First-principles data

* CH₃C(CH₃)O* + O* → CH₃C(CH₂)O* + OH* on Ru(0001): harmonic transition-state theory on RPBE//rev-vdW-DF2 (remark: the barrier may be too low, as DFT didn't follow the whole path) log10 of the forward rate constant in s⁻¹ (200 °C, per site at unit coverages) 6.1, log10 of the forward rate constant in s⁻¹ (300 °C, per site at unit coverages) 7.4, log10 of the forward rate constant in s⁻¹ (400 °C, per site at unit coverages) 8.3, log10 of the backward rate constant in s⁻¹ (300 °C, per site at unit coverages) 8.6
* the reaction MoH(EtCp)2* → Mo(EtCp)2* + H* on Mo(110): harmonic transition-state theory on r2SCAN+rVV10//rev-vdW-DF2 (remark: the same calculation in rev-vdW-DF2 missed its lab check on barriers) log10 of the forward rate constant in s⁻¹ (200 °C) 11.9, log10 of the forward rate constant in s⁻¹ (300 °C) 12.1, log10 of the forward rate constant in s⁻¹ (400 °C) 12.3, log10 of the backward rate constant in s⁻¹ (300 °C, per site at unit coverages) 9.5